Simulation summary

At the DFT (r2SCAN) level, monoclinic PbSi5Ge4C2 (Cm) (+1.5% equibiaxial strain in (001), other strain components zero) shows a near-Fermi-level density of states (DOS, window half-width ≈ 0.4 eV) of 0.091 states/eV per atom, a strain energy per atom of 5.686 meV/atom and a mean biaxial stress (tension positive) of 3.227 GPa.

According to SCAN, orthorhombic Nb4CN3 (Cmm2) has a near-Fermi-level density of states (DOS, window half-width ≈ 0.4 eV) of 0.330 states/eV per atom.

At the optB88-vdW level, monoclinic HfZr2Ti3N6 (Cm) (-3% equibiaxial strain in (001)) shows a near-Fermi-level density of states (DOS, window half-width ≈ 0.4 eV) of 0.351 states/eV per atom.

According to DFT-PBEsol, Ba3ZrRu2O9 (P63/mmc) (-3.6% biaxial strain in the (0001) plane) has a near-Fermi-level density of states (DOS, window half-width ≈ 0.4 eV) of 0.421 states/eV per atom and a mean biaxial stress (tension positive) of -10.78 GPa.

At the DFT-PBEsol level, monoclinic CrCoSn2 (P2/m) shows a near-Fermi-level density of states (DOS, window half-width ≈ 0.4 eV) of 0.839 states/eV per atom, a spin polarization near E_F of -5.13 % and a maximum local spin moment of 2.538 Bohr magnetons.

At the DFT-PBEsol level, monoclinic TaNb5N6 (Cm) (-1.5% equibiaxial strain in (001)) shows a near-Fermi-level density of states (DOS, window half-width ≈ 0.4 eV) of 0.209 states/eV per atom.

According to DFT-PBE, monoclinic W2MoReTe8 (Pm) (-0.8% axial strain in the [100] direction) has a near-Fermi-level density of states (DOS, window half-width ≈ 0.4 eV) of 0.353 states/eV per atom.

At the DFT-PBE level, orthorhombic NbRuCo2 (Pmm2) (-0.5% axial strain in the [100] direction) shows a near-Fermi-level density of states (DOS, window half-width ≈ 0.4 eV) of 1.141 states/eV per atom, a strain energy per atom of 0.196 meV/atom and a uniaxial stress (+ tensile, − compressive) of -0.922 GPa.

At the PW91 level, hexagonal Zr2Fe3Ge (P6_3/mmc) shows a near-Fermi-level density of states (DOS, window half-width ≈ 0.4 eV) of 0.653 states/eV per atom, a spin polarization near E_F of -8.22 % and a maximum local spin moment of 1.686 Bohr magnetons.

According to MS2, trigonal Hf3CN2 (P-3m1) has a near-Fermi-level density of states (DOS, window half-width ≈ 0.4 eV) of 0.241 states/eV per atom.

According to DFT-PBEsol, hexagonal ZrCo6Ge3Si3 (P-6m2) has a near-Fermi-level density of states (DOS, window half-width ≈ 0.4 eV) of 0.683 states/eV per atom.

According to DFT-PBEsol, monoclinic In3Cu5O4 (Pm) (at 4 GPa) has a near-Fermi-level density of states (DOS, window half-width ≈ 0.4 eV) of 0.191 states/eV per atom.